Computed values

With rev-vdW-DF2 with spin-orbit coupling, we obtain for a 5-layer stack of WS2 in AbA BcB CaC AcA CbC stacking (site letters run upward through the stack, cations lowercase and anions uppercase) (remark: not checked against measurements) a CBM energy at 0.53 of the distance from Γ to K, referenced to the top-surface vacuum level of -4.482 eV, a layer 1 contribution to the CBM (layers counted from the bottom) of 34 %, a layer 2 contribution to the CBM (layers counted from the bottom) of 40 %, a layer 3 contribution to the CBM (layers counted from the bottom) of 21 %, a layer 4 contribution to the CBM (layers counted from the bottom) of 4 % and a layer 5 contribution to the CBM (layers counted from the bottom) of 0.00 %.